Calculated properties

r2SCAN predicts that BaNb7O9 (space group P4/mmm) has an elongation of the equilibrium crystal shape of 1, an equilibrium crystal shape (ECS) flatness of 1.36, an area fraction of the dominant facet family in the Wulff shape of 52 %, an area-averaged γ of the equilibrium crystal shape (ECS) of 1.382 J m⁻² and a formation energy ΔEf for a 5 nm crystallite of -2.354 eV/atom.

r2SCAN predicts that In28Ga3BO48(11-1) surface (space group P-1, #2) has a surface energy σ of 1.0 J m⁻².